Computed values

TaBe3 (R-3m), r2SCAN structure
functional: HSE06
⟨vF⟩: 5.76 ×10⁵ m/s